LAK on r2SCAN geometries predicts that an O atom (bonded to 1 In and 2 Ga at 1.82 to 2.16 Å) in a-InGaZnO4 (non-defective cell, melt-quench realization 7) (remark: such values missed their lab check; a learned potential made the glass) has a quadrupole coupling C_Q of ¹⁷O of 4.74 MHz. DFT-r2SCAN gives an O atom (bonded to 1 In and 3 Zn; 2.67 Å from the defect) at an O vacancy holding one H (charge +1; as H on metal; the missing O was bonded to 2 In and 2 Zn; nearest metals In at 1.9 Å, Zn at 1.9 Å, In at 2.4 Å, Zn at 2.4 Å and Zn at 3.7 Å) in amorphous phase of In-Ga-Zn-O with 2:1:3 cation stoichiometry (remark: such values missed their lab check; a learned potential made the glass) a quadrupole coupling C_Q of ¹⁷O of -1.79 MHz and a field-gradient asymmetry η of 0.32. LAK on r2SCAN geometries gives an O atom (bonded to 1 Ga and 3 Zn at 1.87 to 2.38 Å) in amorphous In-Ga-Zn oxide (In:Ga:Zn = 1:1:2) (defect-free, quenched sample 5) (remark: such values missed their lab check; a learned potential made the glass) a quadrupole coupling C_Q of ¹⁷O of 3.38 MHz. DFT-r2SCAN predicts that an O atom (bonded to 1 In, 1 Ga and 1 Zn at 1.86 to 2.13 Å) in amorphous phase of In-Ga-Zn-O with 3:1:2 cation stoichiometry (non-defective cell, melt-quench realization 1) (remark: such values missed their lab check; a learned potential made the glass) has a quadrupole coupling C_Q of ¹⁷O of 3.85 MHz and a field-gradient asymmetry η of 0.77.